Computed values

According to r2SCAN, tetragonal AgAlSiTe₄ [I4̄] (+2.4% uniaxial strain parallel to [001]) has a cell volume per atom of 31.3 Å^3/atom.
According to r²SCAN+D3(BJ), Bi3SbS2Te4 [R3m] (-3.6% biaxial strain in the (0001) plane) has a cell volume per atom of 30.0 Å^3/atom.